Task: estimate the RPBE//r2SCAN+rVV10 result for the reaction AlI2* + F* + HI(g) → AlI3* + HF(g) at a top Al atom (originally bonded to 5 F) on α-AlF3(01-12) at its fivefold site (1.92 nm² cell) (remark: not checked against measurements; a state may be metastable).
Answer: ligand uptake energy (negative = exothermic) 0.59 eV